First-principles data

monoclinic Ge$_{5}$Si$_{4}$Sn (Cm), phosphorus replacing germanium (next to 4 Si), 1 out of 15 by PBEsol -> c-axis lattice parameter 4.012 angstrom, ⟨d$_{NN}$⟩ (dopant site, 4-fold coordination) 2.355 angstrom, relative variation of the volume per atom -0.890 %
rhombohedral In$_{2}$SSe (R3m), 2D sheet, N = 3 layers by rVV10 (remark: doubtful) -> VBM depth below vacuum 6.07 eV
HfTi (C2/m) by PET-OMat-S (machine-learned potential) -> ΔH$_{f}$ 0.04 eV per atom
monoclinic O$_{7}$Sc$_{2}$SiTi (Cm), (010)-oriented surface, t$_{film}$ = 4.3 Å by PBEsol -> mean nearest-neighbor separation 1.774 angstrom, film thickness t from the outermost nuclear positions 3.121 angstrom, shortest interatomic contact 1.620 angstrom
rhombohedral AsGePZn (R3m), (11-20)-oriented surface, t$_{film}$ = 3.9 Å by PBEsol -> electron affinity (EA) 4.37 eV
tetragonal Co$_{2}$NiSi$_{6}$ (I4/mmm) by r²SCAN -> electronic DOS in a window of about ±0.2 eV centered on the Fermi energy 0.235 states/eV per atom
Cd3 S1 Se1 Te1 (Cm, No. 8) by PBE -> calculated electronic band gap 0.46 eV
triclinic Cd$_{3}$HgTe$_{6}$Zn$_{2}$ (P1) by PBEsol -> crystallographic density D$_{x}$ 6.213 g cm⁻³, mean nearest-neighbor separation 2.689 angstrom, lattice parameter along the a axis 7.757 angstrom, b-axis lattice constant 7.765 angstrom, c-axis lattice parameter 7.781 angstrom, avg. distance from Cd to its 4 NNs 2.805 angstrom
wurtzite GeSi, neutral argon interstitial defect, 36-atom supercell, Si-rich conditions by LDA (remark: doubtful: it includes the strain energy of another functional's geometry) -> defect formation energy 3.45 eV
hexagonal PbS (P6$_{3}$mc), (10-10)-oriented surface, t$_{film}$ = 3.6 Å by LDA -> electron affinity (EA) 3.88 eV [experiment: PbS (Fm-3m): electron affinity 4.6 eV (300 K)]
LiC6 (P6/mmm), neutral O interstitial, 42-atom cell, Li-rich by PBE (remark: doubtful: it includes the strain energy of another functional's geometry) -> defect formation energy 0.13 eV
rhombohedral Al$_{4}$C$_{3}$, (11-20)-oriented surface, t$_{film}$ = 6.7 Å by PET-OMAD-S+D3(BJ) (machine-learned potential) -> surface energy per unit area 2.40 J m-2